| formula | case | theory | remark | binding energy (positive if bound) relative to interstitial H 5.0 Å into the amorphous InGaZnO4 (Fermi level at the VBM of amorphous InGaZnO4) [eV] | binding energy (positive if bound) relative to interstitial H 5.0 Å into the amorphous InGaZnO4 (Fermi level at the CBM of amorphous InGaZnO4) [eV] |
|---|---|---|---|---|---|
| C substituting for O together with added H near the amorphous SiO₂/amorphous InGaZnO₄ interface (structural model 2) | 6.6 Å into the amorphous InGaZnO4 from interface 1 | r2SCAN | one site in one model; includes a wider rearrangement of the stack; an unsure charge correction; the passivant doesn't stay bonded at the defect; its depth differs with its charge; not checked against measurements | 0.47 | 0.47 |